First-principles data

Mo$_{4}$Co$_{3}$Cu$_{3}$ [P3m1] / DFT-r2SCAN / density: 9.320 g/cm³ / mean distance to the nearest neighbour: 2.576 Å / lattice constant a: 2.659 Å / lattice constant c: 21.85 Å / mean distance from the Cu site to its 12 nearest neighbours: 2.634 Å
YOBr [P4/nmm] / r2SCAN+D3(BJ) / hole mass (harmonic mean over directions): 0.972 m_e
Cd3Be2Se3Te2 [R3m], at 4 GPa / DFT-PBEsol / volume: 20 Å³ per atom
Co$_{2}$Ni$_{7}$ [P$\bar{3}$1m] / PET-OMat-S (machine-learned potential) / bulk modulus: 192 GPa